Computed values

When a Li interstitial (Li_i) in 14H-SiC is calculated with the study of a defect (r²SCAN, against HSE06's band edges), the mid-gap defect formation energy in the most favourable chemical-potential limit is 1.16 eV and the energy to form the interstitial from its elemental reservoir at a mid-gap Fermi level is 0.99 eV.
When an O interstitial (O_i) in monoclinic mercury cadmium telluride HgCd2Te3 (space group Cc) is calculated with the study of a defect (r²SCAN+rVV10, against HSE06's band edges), the mid-gap defect formation energy in the most favourable chemical-potential limit is 1.57 eV and the energy to form the interstitial from its elemental reservoir at a mid-gap Fermi level is -0.23 eV.
We ran the study of a defect (r²SCAN, against HSE06's band edges) on a substitutional W impurity at the vanadium site (W_V) in monoclinic bismuth vanadium oxide Bi4V2O11 (space group P21/c) and found that its mid-gap defect formation energy in the most favourable chemical-potential limit is -0.01 eV.
When an O-site vacancy (VO) in rhombohedral BaHf(BO3)2 (space group R-3c) is calculated with the study of a defect (r²SCAN, against HSE06's band edges), the mid-gap defect formation energy in the most favourable chemical-potential limit is 1.55 eV.
We ran the study of a defect (r²SCAN+rVV10, against HSE06's band edges) on a Mn interstitial (Mn_i) in cubic ordered GaSb0.75As0.25 (space group P-43m) and found that its mid-gap defect formation energy in the most favourable chemical-potential limit is 1.47 eV and its energy to form the interstitial from its elemental reservoir at a mid-gap Fermi level is 1.18 eV.
We ran the study of a defect (r²SCAN+rVV10, against HSE06's band edges) on a Si interstitial (Si_i) in orthorhombic strontium palladium arsenide Sr3PdAs2 (space group Pnma) and found that its mid-gap defect formation energy in the most favourable chemical-potential limit is 2.75 eV and its energy to form the interstitial from its elemental reservoir at a mid-gap Fermi level is 1.20 eV.
We ran the study of a defect (r²SCAN+rVV10, against HSE06's band edges) on a Cl interstitial (Cl_i) in alacranite (As8S9) and found that its mid-gap defect formation energy in the most favourable chemical-potential limit is 0.84 eV and its energy to form the interstitial from its elemental reservoir at a mid-gap Fermi level is -0.36 eV.
We ran the study of a defect (r²SCAN+rVV10, against HSE06's band edges, with one trapped carrier's self-interaction removed) on P on Se's site in Mg2Cd2TeSe3 (space group C2) and found that its mid-gap defect formation energy in the most favourable chemical-potential limit is 1.13 eV and its formation energy of the defect on its preferred site (Fermi level at midgap, most favourable chemical potentials) is 1.13 eV.
When a substitutional Cr impurity at the Ga site (CrGa) in tetragonal silver indium gallium selenide Ag3InGa2Se6 (space group I-4) is calculated with the study of a defect (r²SCAN+rVV10, against HSE06's band edges), the mid-gap defect formation energy in the most favourable chemical-potential limit is 1.24 eV.
When an O interstitial (O_i) in monoclinic Cu2HgSnSe2S2 (space group C2) is calculated with the study of a defect (r²SCAN, against HSE06's band edges), the mid-gap defect formation energy in the most favourable chemical-potential limit is 2.38 eV and the energy to form the interstitial from its elemental reservoir at a mid-gap Fermi level is -0.15 eV.
We ran the study of a defect (r²SCAN+rVV10, against HSE06's band edges) on a Li interstitial (Li_i) in cubic ordered ZnTe0.75Se0.25 (space group P-43m) and found that its mid-gap defect formation energy in the most favourable chemical-potential limit is 0.48 eV and its energy to form the interstitial from its elemental reservoir at a mid-gap Fermi level is -0.82 eV.
When a S interstitial (S_i) in tetragonal strontium aluminum oxide Sr12Al14O33 (space group I-4) is calculated with the study of a defect (r²SCAN, against HSE06's band edges), the mid-gap defect formation energy in the most favourable chemical-potential limit is 0.65 eV and the energy to form the interstitial from its elemental reservoir at a mid-gap Fermi level is -0.71 eV.
When a Ga interstitial (Ga_i) in dolomite-type SrSn(BO3)2 (space group R-3) is calculated with the study of a defect (r²SCAN, against HSE06's band edges), the mid-gap defect formation energy in the most favourable chemical-potential limit is 3.96 eV and the energy to form the interstitial from its elemental reservoir at a mid-gap Fermi level is 3.07 eV.
We ran the study of a defect (r²SCAN, against HSE06's band edges) on a Co interstitial (Co_i) in orthorhombic Sc2Mo3O12 and found that its mid-gap defect formation energy in the most favourable chemical-potential limit is -0.38 eV and its energy to form the interstitial from its elemental reservoir at a mid-gap Fermi level is -0.50 eV.
We ran the study of a defect (r²SCAN+rVV10, against HSE06's band edges) on a Te-site vacancy (VTe) in TlSe-type TlInTe2 and found that its mid-gap defect formation energy in the most favourable chemical-potential limit is 1.11 eV.
We ran the study of a defect (r²SCAN, against HSE06's band edges) on a N interstitial (N_i) in skutterudite CoAs3 and found that its mid-gap defect formation energy in the most favourable chemical-potential limit is 3.16 eV and its energy to form the interstitial from its elemental reservoir at a mid-gap Fermi level is 2.13 eV.
When a substitutional Ge impurity at the Se site (GeSe) in rhombohedral ordered ZnTe0.5Se0.5 (space group R3m) is calculated with the study of a defect (r²SCAN+rVV10, against HSE06's band edges, with one trapped carrier's self-interaction removed), the mid-gap defect formation energy in the most favourable chemical-potential limit is 1.59 eV and the formation energy of the defect on its preferred site (Fermi level at midgap, most favourable chemical potentials) is 1.59 eV.
When a substitutional Sb impurity at the Se site (SbSe) in 2H-WSe2 is calculated with the study of a defect (r²SCAN+rVV10, against HSE06's band edges), the mid-gap defect formation energy in the most favourable chemical-potential limit is 0.92 eV.
We ran the study of a defect (r²SCAN, against HSE06's band edges) on a Zn interstitial (Zn_i) in monoclinic Cu2CdGeSeS3 (space group Cm) and found that its mid-gap defect formation energy in the most favourable chemical-potential limit is 2.73 eV and its energy to form the interstitial from its elemental reservoir at a mid-gap Fermi level is 1.36 eV.
We ran the study of a defect (r²SCAN, against HSE06's band edges) on a Ni interstitial (Ni_i) in orthorhombic strontium tin oxide Sr2SnO4 (space group Cmce) and found that its mid-gap defect formation energy in the most favourable chemical-potential limit is 2.17 eV and its energy to form the interstitial from its elemental reservoir at a mid-gap Fermi level is 2.17 eV.
We ran the study of a defect (r²SCAN, against HSE06's band edges) on a substitutional Rh impurity at the Ti site (RhTi) in triclinic Ti2ON2 (space group P1) and found that its mid-gap defect formation energy in the most favourable chemical-potential limit is 2.46 eV.
We ran the study of a defect (r²SCAN+rVV10, against HSE06's band edges) on a H interstitial (H_i) in monoclinic silver zinc indium selenide AgZnInSe3 (space group Cm) and found that its mid-gap defect formation energy in the most favourable chemical-potential limit is 1.30 eV.
We ran the study of a defect (r²SCAN+rVV10, against HSE06's band edges) on a F interstitial (F_i) in orthorhombic ordered InAs0.75P0.25 (space group Pmm2) and found that its mid-gap defect formation energy in the most favourable chemical-potential limit is 0.88 eV and its energy to form the interstitial from its elemental reservoir at a mid-gap Fermi level is -2.67 eV.
When a substitutional Mn impurity at the Ti site (MnTi) in orthorhombic titanium tin oxide TiSnO4 (space group Cmmm) is calculated with the study of a defect (r²SCAN, against HSE06's band edges), the mid-gap defect formation energy in the most favourable chemical-potential limit is 0.19 eV.